DFT results

rhombohedral RbF3 [R-3m, no. 166] | HSE06 | theoretical smallest valence-to-conduction band separation at the same k-point 4.67 eV | density ρ 2.37 g/cc
rhombohedral potassium manganate(VII) (KMnO4) [R-3m, no. 166] | HSE06 | theoretical smallest valence-to-conduction band separation at the same k-point 3.42 eV
hexagonal CsSO3 [P63mc, no. 186] | PBE | theoretical smallest valence-to-conduction band separation at the same k-point 5.07 eV
tetragonal Tl5Se2Cl [I4/mcm, no. 140] | HSE06 | theoretical smallest valence-to-conduction band separation at the same k-point 0.35 eV